the reaction CH3C(CH3)N* → CH3C(CH2)N* + H* on Si-terminated CoSi2(111) by rev-vdW-DF2 (remark: not checked against measurements) => reaction energy for separately adsorbed reactants and products -0.02 eV
NH2N* → NH2* + N* on W(110) by optB88-vdW//rev-vdW-DF2 (remark: not checked against measurements) => reaction energy for separately adsorbed reactants and products -2.02 eV